First-principles data

Calculations on the gas-phase reaction Ga(C5Me5) → Ga + C5Me5 with a collision-limit estimate on ωB97M(2)//PBE0-D3(BJ) (remark: not checked against measurements) yield an upper-bound log10 k(p→∞) at 200 °C, with k in s⁻¹ of -20.4, an upper-bound log10 k(p→∞) at 300 °C, with k in s⁻¹ of -13.9 and an upper-bound log10 k(p→∞) at 400 °C, with k in s⁻¹ of -9.3.
Calculations on the gas-phase reaction YCl3(thf) → YCl3 + THF (thf: tetrahydrofuran) with a collision-limit estimate on CCSD(T)//PBE0-D3(BJ) (remark: not checked against measurements) yield an upper-bound log10 k(p→∞) at 200 °C, with k in s⁻¹ of 0.5.
Calculations on the gas-phase reaction [GaCl2(OAc)]2 → 2 GaCl2(OAc) with a collision-limit estimate on ωB97M-V//PBE0-D3(BJ) (remark: not checked against measurements) yield an upper-bound log10 k(p→∞) at 200 °C, with k in s⁻¹ of 7.5, an upper-bound log10 k(p→∞) at 300 °C, with k in s⁻¹ of 9.7 and an upper-bound log10 k(p→∞) at 400 °C, with k in s⁻¹ of 11.2.
With a collision-limit estimate on r²SCAN-D4//PBE0-D3(BJ), we obtain for the gas-phase reaction ZnCpMe → ZnMe + Cp (remark: not checked against measurements) an upper-bound log10 k(p→∞) at 200 °C, with k in s⁻¹ of -12.4, an upper-bound log10 k(p→∞) at 300 °C, with k in s⁻¹ of -6.9 and an upper-bound log10 k(p→∞) at 400 °C, with k in s⁻¹ of -3.0.
With a collision-limit estimate on r²SCAN-D4//PBE0-D3(BJ), we obtain for the gas-phase reaction Ti(C5Me5)H3 → Ti(C5Me5)H2 + H (remark: not checked against measurements; a structure keeps a stray imaginary mode) an upper-bound log10 k(p→∞) at 200 °C, with k in s⁻¹ of -10.7, an upper-bound log10 k(p→∞) at 300 °C, with k in s⁻¹ of -5.8 and an upper-bound log10 k(p→∞) at 400 °C, with k in s⁻¹ of -2.4.
With a collision-limit estimate on r²SCAN-D4//PBE0-D3(BJ), we obtain for the gas-phase reaction In(NMe2)3 → In(NMe2)2 + NMe2 (remark: not checked against measurements) an upper-bound log10 k(p→∞) at 200 °C, with k in s⁻¹ of 0.4.
Calculations on the gas-phase reaction Rh(C5Me5)(chd) → Rh(chd) + C5Me5 (chd: 1,3-cyclohexadiene) with a collision-limit estimate on PBE0-D3(BJ) (remark: not checked against measurements; a structure keeps a stray imaginary mode) yield an upper-bound log10 k(p→∞) at 200 °C, with k in s⁻¹ of -25.9, an upper-bound log10 k(p→∞) at 300 °C, with k in s⁻¹ of -17.8 and an upper-bound log10 k(p→∞) at 400 °C, with k in s⁻¹ of -12.0.
Calculations on the gas-phase reaction Hf(NEt2)(OMe)3 → Hf(OMe)3 + NEt2 with a collision-limit estimate on PBE0-D3(BJ) (remark: not checked against measurements) yield an upper-bound log10 k(p→∞) at 200 °C, with k in s⁻¹ of -19.1, an upper-bound log10 k(p→∞) at 300 °C, with k in s⁻¹ of -12.2 and an upper-bound log10 k(p→∞) at 400 °C, with k in s⁻¹ of -7.4.
With a collision-limit estimate on PBE0-D3(BJ), we obtain for the gas-phase reaction Re(CF3)(CO)5 → Re(CO)5 + CF3 (remark: not checked against measurements) an upper-bound log10 k(p→∞) at 200 °C, with k in s⁻¹ of -8.6, an upper-bound log10 k(p→∞) at 300 °C, with k in s⁻¹ of -3.7 and an upper-bound log10 k(p→∞) at 400 °C, with k in s⁻¹ of -0.3.
Calculations on the gas-phase reaction NbF5(PH3) → NbF5 + PH3 with a collision-limit estimate on ωB97M-V//PBE0-D3(BJ) (remark: not checked against measurements; at the collision or kT/h limit) yield an upper-bound log10 k(p→∞) at 400 °C, with k in s⁻¹ of 13.1.
Calculations on the gas-phase reaction W(CO)5(NMe3) → W(CO)4(NMe3) + CO with a collision-limit estimate on PBE0-D3(BJ) (remark: not checked against measurements) yield an upper-bound log10 k(p→∞) at 200 °C, with k in s⁻¹ of -1.5, an upper-bound log10 k(p→∞) at 300 °C, with k in s⁻¹ of 2.0 and an upper-bound log10 k(p→∞) at 400 °C, with k in s⁻¹ of 4.4.